Computed values

Formula & Space group & Theory & Remark & Result \\
\hline
LiPN2 & #122 & the RPA on formation and cohesion (on r2SCAN's orbitals) & - & RPA atomization energy per atom 4.43 eV per atom; E_f (RPA) -0.85 eV per atom \\
Cs2S3 & Cmc21 & DFT (r2SCAN) & - & bulk modulus 13 GPa \\
CeNiBi & #216 & the relaxation of a second structure type (r2SCAN) & - & change in DFT band gap on transformation to the ZrBeSi-type structure 0.00 eV; relative volume change on going to the ZrBeSi-type phase 0.0 % \\
YNiP2 & #62 & DFT (r2SCAN) & - & average volume per atom 16.5 Å^3/atom \\
Ca3NBr3 & #11 & r2SCAN+rVV10 & - & modulus of rigidity 25 GPa; Young modulus 60 GPa \\
Mg3MoN4 & #121 & hybrid DFT (HSE06) & - & calculated band gap 3.66 eV \\
NbRh4In3 & #139 & DFT (r2SCAN) & - & magnetization M 0.00 μB per atom \\
Ti4SiC3 & P63/mmc & DFT (r2SCAN) & - & modulus of rigidity 161.6 GPa; Young modulus 384 GPa \\
Mn3Ni & #194 & DFT (r2SCAN) & - & bulk modulus 114 GPa \\
Na2Al2TeS3 & C2 & DFT (r2SCAN) & - & bulk modulus 35 GPa \\
CuCdAlTe3 & #8 & r2SCAN+rVV10 & - & crystallographic density Dx 5.52 g cm⁻³; energy relative to the most stable decomposition products 16 meV/atom; cohesive energy Ec 3.21 eV per atom \\
Tb3Rh2Cd3 & #189 & DFT (r2SCAN) & 4f moments left out & magnetization M 0.00 μB per atom \\